Calculations on Co/Si-terminated CoSi(100) with adsorbed NO with optB88-vdW//rev-vdW-DF2 (remark: the same calculation in rev-vdW-DF2 missed its lab check on binding energies) yield a Gibbs adsorption energy within the harmonic approximation at 200 °C and 10 Pa of -1.28 eV, a Gibbs adsorption energy within the harmonic approximation at 300 °C and 10 Pa of -1.04 eV and a Gibbs adsorption energy within the harmonic approximation at 400 °C and 10 Pa of -0.81 eV.

Calculations on SiH3Cl adsorbed on Si/Ti-terminated C54-TiSi2(131) (axes a < b < c) with rev-vdW-DF2 (remark: this method missed its lab check on binding energies; some starts fell apart, so it may be short-lived) yield a Gibbs adsorption energy within the harmonic approximation at 200 °C and 10 Pa of -0.38 eV, a Gibbs adsorption energy within the harmonic approximation at 300 °C and 10 Pa of -0.14 eV and a Gibbs adsorption energy within the harmonic approximation at 400 °C and 10 Pa of 0.11 eV.

With r2SCAN+rVV10//rev-vdW-DF2, we obtain for IrO$_{2}$ on the (111) surface of iridium (remark: the same calculation in rev-vdW-DF2 missed its lab check on binding energies) a Gibbs adsorption energy within the harmonic approximation at 200 °C and 10 Pa of -3.25 eV, a Gibbs adsorption energy within the harmonic approximation at 300 °C and 10 Pa of -2.97 eV and a Gibbs adsorption energy within the harmonic approximation at 400 °C and 10 Pa of -2.70 eV.

With optB88-vdW//rev-vdW-DF2, we obtain for cyclo[CH(CH3)CH2CH2CH2CH2] adsorbed on Si-terminated ZrSi2(021) (axes c < a < b) (remark: the same calculation in rev-vdW-DF2 missed its lab check on binding energies) a Gibbs adsorption energy within the harmonic approximation at 200 °C and 10 Pa of 0.61 eV, a Gibbs adsorption energy within the harmonic approximation at 300 °C and 10 Pa of 0.86 eV and a Gibbs adsorption energy within the harmonic approximation at 400 °C and 10 Pa of 1.10 eV.

Calculations on adsorbed cyclic CH$_{2}$CH$_{2}$CH$_{2}$CH$_{2}$CH$_{2}$ on the Al$_{3}$Sc(111) surface exposing both Al and Sc with rev-vdW-DF2 (remark: this method missed its lab check on binding energies) yield a Gibbs adsorption energy within the harmonic approximation at 200 °C and 10 Pa of 0.73 eV, a Gibbs adsorption energy within the harmonic approximation at 300 °C and 10 Pa of 0.96 eV and a Gibbs adsorption energy within the harmonic approximation at 400 °C and 10 Pa of 1.20 eV.

With r2SCAN+rVV10//rev-vdW-DF2, we obtain for Al(CH3CH(CH2)CH3)3 adsorbed on Al/Co-terminated CoAl(110) (remark: the same calculation in rev-vdW-DF2 missed its lab check on binding energies; some starts fell apart, so it may be short-lived; the slab's lower magnetic state isn't used) a Gibbs adsorption energy within the harmonic approximation at 200 °C and 10 Pa of -0.71 eV, a Gibbs adsorption energy within the harmonic approximation at 300 °C and 10 Pa of -0.40 eV and a Gibbs adsorption energy within the harmonic approximation at 400 °C and 10 Pa of -0.09 eV.

Calculations on CHCCHCO on the (0001) surface of cobalt with RPBE//rev-vdW-DF2 (remark: the same calculation in rev-vdW-DF2 missed its lab check on binding energies) yield a Gibbs adsorption energy within the harmonic approximation at 200 °C and 10 Pa of -0.77 eV, a Gibbs adsorption energy within the harmonic approximation at 300 °C and 10 Pa of -0.45 eV and a Gibbs adsorption energy within the harmonic approximation at 400 °C and 10 Pa of -0.14 eV.

Calculations on MoOBr$_{2}$ on the (321) surface of molybdenum with r2SCAN+rVV10//rev-vdW-DF2 (remark: the same calculation in rev-vdW-DF2 missed its lab check on binding energies; a pose with a barely broken bond is lower; some starts fell apart, so it may be short-lived) yield a Gibbs adsorption energy within the harmonic approximation at 200 °C and 10 Pa of -5.26 eV, a Gibbs adsorption energy within the harmonic approximation at 300 °C and 10 Pa of -4.96 eV and a Gibbs adsorption energy within the harmonic approximation at 400 °C and 10 Pa of -4.66 eV.